DFT results

Crystal; Space group; Theory; G [GPa]; Modulus of elasticity in tension [GPa]; experimental value
Sc2SeS2; C2/m; r²SCAN+rVV10; 42; 103; -
inverse spinel manganese ferrite; #91; r²SCAN+U; 72; 192; -
ramsdellite manganese dioxide; -; DFT-r2SCAN; 87; 219; -
MnReF6; #13; r²SCAN+U; 19; 43; -
NbSe3 (niobium triselenide); #11; r²SCAN+rVV10; 27; 68; Young's modulus 250 GPa (298 K, along chain axis, vibrating reed)
YScO3 (yttrium scandate); #185; DFT-r2SCAN; 76; 197; -
AlVO(BO3); #14; r²SCAN+U; 97; 248; -
BaTi8O16; C2/c; r²SCAN+U; 43; 117; -
Rb2NaScBr6; #225; r²SCAN+rVV10; 12; 31; -
MnAlF7; P21/c; r²SCAN+U; 24; 55; -
Fe5Ni5Si6; #38; DFT-r2SCAN; 79; 208; -
SrAuSb; #194; r²SCAN+rVV10; 33; 83; -